According to r2SCAN, alpha-quartz SiO2 [P3221] (+2.4% biaxial strain in the (0001) plane) has an electron effective mass of 0.51 electron masses. As measured, SiO2 (amorphous) has an electron mass of 0.5 m_e (film, tunnelling effective mass, thermally grown thin oxide, Fowler-Nordheim tunnelling).
At the LAK level, InGaAlP₃ [P3m1] (remark: doubtful) shows an electron effective mass of 0.23 electron masses.
At the PBE level, HfZr3O8 [Pmm2] (+6.75% shear strain between [100] and [010]) shows an electron effective mass of 0.79 electron masses.
According to PBEsol, LaY₂LuO₆ [Pm] (+6.75% [001]/[010] shear strain) has an electron effective mass of 1.13 electron masses.